| Compound | Symmetry | Case | Theory | Compressional wave speed c<sub>L</sub> [km/s] |
|---|---|---|---|---|
| PbGeTe<sub>2</sub> | No. 160 | temperature: 600, carriers: holes, doping: 19 | derived from strained cells' stresses (r2SCAN+rVV10) | 3.0 |
| TlScTe<sub>2</sub> | No. 166 | temperature: 600, bands: hse06, carriers: electrons, doping: 19 | derived from strained cells' stresses (r2SCAN+rVV10) | 3.2 |